When PdCoCuS₄ (Imma) is calculated with r2SCAN, the calculated bandgap is 0.0 eV.
We ran HSE06 on MoFr₂I₆ (Fm3̄m) and found that its calculated bandgap is 0.5 eV.
We ran HSE06 on Sc₂CaTe₄ (Cmcm) and found that its calculated bandgap is 0.6 eV.
We ran r2SCAN+U on Na₂MnAsO₇C (P2₁/m) and found that its calculated bandgap is 1.0 eV.